Ag2BeSnSe4 [I-42m] / r²SCAN+rVV10 / ΔE$_{f}$: -0.40 eV per atom
WO3 [P212121] / DFT-r2SCAN / ΔE$_{f}$: -2.31 eV per atom [experimental value: WO3 (P21/c): formation enthalpy = -201.45 kcal/mol (298 K, yellow form)]